First-principles data

orthorhombic BaSr<sub>3</sub>S<sub>4</sub> (Cmmm) by CAM-B3LYP -> calculated band gap 6.2 eV
monoclinic Ca<sub>3</sub>ZnO<sub>4</sub> (Pm) by mBJ -> calculated band gap 4.1 eV
cubic TiNbMoCu (F-43m), +1% biaxial strain in the (001) plane, other dimensions held by HSEsol -> calculated band gap 0.0 eV
tetragonal Ba<sub>3</sub>PtO<sub>4</sub> (I4/mmm), +0.5% biaxial strain in the (001) plane by r2SCAN meta-GGA -> calculated band gap 2.2 eV
CdGaAsS (R3m) by HISS -> calculated band gap 1.9 eV
MgGeP2 (I-42d), +2.4% uniaxial strain along [001], other dimensions held by HSE06 hybrid DFT -> calculated band gap 2.3 eV; vs measured: unstrained MgGeP2 (sphalerite, F-43m): band gap = 2.0 eV
triclinic BaCl<sub>4</sub> (P-1) by WC -> calculated band gap 2.6 eV
tetragonal YVO<sub>4</sub> (I4<sub>1</sub>/a), on the lattice of ScVO4 by HSE06 hybrid DFT -> calculated band gap 4.5 eV; vs measured: unstrained YVO4 (I41/amd): band gap = 3.7 eV (phosphor host, Eu activated)
hexagonal Ba<sub>2</sub>AgAuAs<sub>2</sub> (P-6m2) by r2SCAN meta-GGA -> calculated band gap 0.0 eV
rhombohedral MgNbI<sub>4</sub> (R-3m) by HSE06+D3(BJ) (remark: doubtful: a missing or small moment may come from starting with too little spin, or none) -> calculated band gap 0.0 eV
rhombohedral In<sub>3</sub>Al<sub>2</sub>PSb<sub>4</sub> (R3m), +2% biaxial strain in the (0001) plane by GAM -> calculated band gap 0.0 eV
trigonal Al<sub>3</sub>NPSb (P3m1), on the lattice of Ga3NPSb by HISS -> calculated band gap 0.0 eV
211 MAX phase V<sub>2</sub>AlC, -1.5% biaxial strain in the (10-10) plane by HSE06 hybrid DFT -> calculated band gap 0.0 eV; vs measured: unstrained V2AlC (MAX phase, P63/mmc): band gap = 0 eV (a metal, no gap)
tetragonal CsRbLi<sub>2</sub>Te<sub>2</sub> (P4mm) by r²SCAN+D4 -> calculated band gap 2.8 eV
orthorhombic VRuPtPd (Pmmm) by HSE06 hybrid DFT -> calculated band gap 0.0 eV
orthorhombic ScIn<sub>2</sub>N<sub>3</sub> (Immm) by HSE06 hybrid DFT -> calculated band gap 1.9 eV
rhombohedral LaNi<sub>2</sub>Mg (R-3m), on the lattice of LaNi2In by DFT (PBEsol) -> calculated band gap 0.0 eV
PbBrI (R-3m), +1% biaxial strain in the (0001) plane by r²SCAN+D3(BJ) -> calculated band gap 2.5 eV
MgV2O5 (Cmcm) by r2SCAN meta-GGA -> calculated band gap 1.3 eV
orthorhombic CN (Pnnm), +1.6% biaxial strain in the (010) plane by RS-DDH (remark: doubtful: the k-points may have missed a band edge, or a crossing of bands) -> calculated band gap 5.4 eV
monoclinic Sc<sub>2</sub>Pd<sub>2</sub>Zn (C2/m) by SOGGA -> calculated band gap 0.0 eV
tetragonal BeCd<sub>3</sub>O<sub>4</sub> (I-42m), on the lattice of BeZn3O4 by HISS -> calculated band gap 2.8 eV
monoclinic MgCd<sub>4</sub>Te<sub>2</sub>S<sub>3</sub> (Cm) by HSE06 hybrid DFT -> calculated band gap 1.6 eV
monoclinic Mg₈SeSTe₆ (Pm, #6), uniaxial [010] strain of +2%, laterally clamped by HSE06 hybrid DFT -> calculated band gap 3.2 eV